{"formula": "Y3AsTe2", "sg": "P-3m1", "case": "Sc substituting for Y (next to 3 As and 3 Te), 1 in 12", "xc": "SevenNet-l3i5 (machine-learned potential)", "substitution energy E_sub [eV]": 0.40}
{"formula": "columbite titanium dioxide", "case": "Ag_{Ti} defect, substitution level 1/8", "xc": "r2SCAN+rVV10", "substitution energy E_sub [eV]": 11.62}
{"formula": "trigonal silicon carbide", "sg": "P3m1", "case": "Br_{C} defect (site 5 of 5), substitution level 1/20", "xc": "MACE-MPA-0 (machine-learned potential)", "substitution energy E_sub [eV]": 4.59}
{"formula": "tetragonal Ni5PZn", "sg": "P4/mmm", "case": "C_{P} defect, substitution level 1/4", "xc": "HSE", "remark": "doubtful: it includes the strain energy of another functional's geometry", "substitution energy E_sub [eV]": 3.62}
{"formula": "B1 aluminum nitride", "case": "Ag_{Al} defect, substitution level 1/27", "xc": "r2SCAN+D3(BJ)-ATM", "substitution energy E_sub [eV]": 8.57}
{"formula": "monoclinic SbTe5", "sg": "P2/m", "case": "Sn_{Sb} defect, substitution level 1/4", "xc": "DFT-LDA", "remark": "doubtful: it includes the strain energy of another functional's geometry", "substitution energy E_sub [eV]": -0.27}
{"formula": "tetragonal CaLa2Si2", "sg": "P4/mbm", "case": "Ge_{Si} defect, substitution level 1/12", "xc": "HSE", "substitution energy E_sub [eV]": -0.32}
{"formula": "rhombohedral C7NbZr6", "sg": "R-3m", "case": "Mn_{Zr} defect (site 1 of 3), substitution level 1/18", "xc": "HSE", "remark": "doubtful: the cell isn't fully relaxed", "substitution energy E_sub [eV]": 4.24}
{"formula": "hexagonal dihafnium sulfide", "sg": "P6_3/mmc", "case": "Cd_{Hf} defect, substitution level 1/16", "xc": "PET-OMat-S (machine-learned potential)", "substitution energy E_sub [eV]": 1.51}
{"formula": "hexagonal InLaPdPt", "sg": "P-6m2", "case": "Ni_{Pt} defect, substitution level 1/8", "xc": "HSE", "substitution energy E_sub [eV]": 1.48}
{"formula": "orthorhombic Ga5Pd2Sr", "sg": "Immm", "case": "Na_{Sr} defect, substitution level 1/4", "xc": "r2SCAN+SOC", "remark": "doubtful: it includes the strain energy of another functional's geometry", "substitution energy E_sub [eV]": 1.81}
{"formula": "Zr2InC", "sg": "R-3m", "case": "Sn substituting for In, 1 in 7", "xc": "MS1", "remark": "doubtful: it includes the strain energy of another functional's geometry", "substitution energy E_sub [eV]": -0.41}
{"formula": "hexagonal AuCaP", "sg": "P6_3/mmc", "case": "Si_{P} defect, substitution level 1/8", "xc": "r2SCAN-L", "substitution energy E_sub [eV]": 0.74}
{"formula": "AgIn3", "sg": "Pm-3m", "case": "Mg substituting for In (10-fold site), 1 in 18", "xc": "r²SCAN", "substitution energy E_sub [eV]": -0.20}
{"formula": "monoclinic SSe2Zn3", "sg": "Cc", "case": "I_{S} defect, substitution level 1/6", "xc": "r²SCAN", "remark": "doubtful", "substitution energy E_sub [eV]": 2.82}
{"formula": "GaAl5N4P2", "sg": "P3m1", "case": "Ge substituting for P (next to 4 Al), 1 in 8", "xc": "MS1", "remark": "doubtful: it includes the strain energy of another functional's geometry", "substitution energy E_sub [eV]": 2.05}
{"formula": "orthorhombic cesium chromium triiodide", "sg": "Pbcn", "case": "Se_{I} defect (site 1 of 2), substitution level 1/24", "xc": "r²SCAN", "remark": "doubtful: it includes the strain energy of another functional's geometry", "substitution energy E_sub [eV]": 0.42}
{"formula": "NaAgF2", "sg": "R-3m", "case": "Mg substituting for Na, 1 in 7", "xc": "r²SCAN", "substitution energy E_sub [eV]": -1.79}
{"formula": "CsCl-type RuTi", "case": "Y_{Ru} defect, substitution level 1/16", "xc": "GGA-PBEsol", "substitution energy E_sub [eV]": 4.04}
{"formula": "Zn2TiO4", "sg": "P4322", "case": "As substituting for Zn (6-fold site), 1 in 8", "xc": "GGA-PBEsol", "remark": "doubtful", "substitution energy E_sub [eV]": 2.56}
{"formula": "orthorhombic Ga4Mg2Zn3", "sg": "Fmmm", "case": "Cd_{Ga} defect, substitution level 1/16", "xc": "r²SCAN", "substitution energy E_sub [eV]": -0.03}
{"formula": "trigonal Pt3Se10Zr2", "sg": "P-3m1", "case": "As_{Se} defect (site 4 of 5), substitution level 1/30", "xc": "PET-OMat-S (machine-learned potential)", "remark": "doubtful: it includes the strain energy of another functional's geometry", "substitution energy E_sub [eV]": 1.79}
{"formula": "α-molybdenum diboride", "case": "Li_{Mo} defect, substitution level 1/18", "xc": "PET-OMAD-S (machine-learned potential)", "substitution energy E_sub [eV]": -1.13}
{"formula": "cubic silicon", "sg": "Ia-3", "case": "Ga_{Si} defect, substitution level 1/64", "xc": "PET-OMat-S (machine-learned potential)", "substitution energy E_sub [eV]": 0.37}
{"formula": "tetragonal Ni3Ta2", "sg": "P4/nmm", "case": "substitutional vanadium on the Ta site (10-fold site), substitution level 1/16", "xc": "GGA-PBEsol", "substitution energy E_sub [eV]": 0.51}
{"formula": "rhombohedral Ga4Pd3Pt", "sg": "R3", "case": "In_{Ga} defect (next to 6 Ga, 6 Pd and 1 Pt), substitution level 1/16", "xc": "r²SCAN", "substitution energy E_sub [eV]": 0.45}
{"formula": "hexagonal Ge6Ta3V7", "sg": "P-62m", "case": "C_{Ge} defect (next to 2 Ge, 2 Ta and 7 V), substitution level 1/12", "xc": "HSE", "substitution energy E_sub [eV]": 1.71}
{"formula": "rhombohedral As2GeTe4", "sg": "R-3m", "case": "Mn_{Ge} defect, substitution level 1/4", "xc": "SevenNet-0 (machine-learned potential)", "remark": "doubtful: it includes the strain energy of another functional's geometry", "substitution energy E_sub [eV]": -0.18}
{"formula": "trigonal ordered K0.5Na0.5CuTe", "sg": "P-3m1", "case": "Bi_{Te} defect, substitution level 1/8", "xc": "PBEsol+D3(BJ)", "remark": "doubtful: it includes the strain energy of another functional's geometry", "substitution energy E_sub [eV]": 1.65}
{"formula": "monoclinic ordered In0.6Ga0.4P0.8As0.2", "sg": "Cm", "case": "Pb_{Ga} defect (site 2 of 2), substitution level 1/6", "xc": "GGA-PBEsol", "remark": "doubtful", "substitution energy E_sub [eV]": 1.62}
{"formula": "Ga3Al3P2As4", "sg": "Pmm2", "case": "Si substituting for Ga (next to 3 As and 1 P), 1 in 6", "xc": "rSCAN", "remark": "doubtful: it includes the strain energy of another functional's geometry", "substitution energy E_sub [eV]": 1.79}
{"formula": "monoclinic Mo2Si3Ta2W", "sg": "C2/c", "case": "Pb_{Ta} defect, substitution level 1/8", "xc": "GGA-PBEsol", "remark": "doubtful: the cell isn't fully relaxed", "substitution energy E_sub [eV]": 4.64}